First-principles data

Task: estimate the optB86b-vdW result for Ge₂SnSiO₈ (Pmmm) (uniaxial [001] strain of -1%).
Answer: calculated smallest direct gap 1.804 eV

Q: What does LDA give for C17H15NO4 (P1)?
A: The calculated smallest direct gap is 2.380 eV.